Computed values

At the DFT-r2SCAN level, AcTh3Ru4 in P21/m shows a mass per unit volume of 11.95 g/cm^3, a formation energy ΔEcp relative to the most competing phases of 43 meV/atom, a cohesion energy of 6.22 eV atom⁻¹ and a Fermi-level density of states of 0.61 per eV per atom.
At the DFT-r2SCAN level, In2(CN2)3 in Im-3, No. 204 shows a cell volume per atom of 12.5 Å^3/atom.
In the lab, Cu2O (Pn-3m) shows an ionisation energy of 5.15 eV (photoemission threshold). At the r2SCAN+U+rVV10 level, the (100) surface of Cu2O in C2/m shows an ionization potential (IP) of 4.98 eV.
At the DFT-r2SCAN level, TiPt2Cd in I4/mmm, No. 139 shows a cell volume per atom of 16.0 Å^3/atom.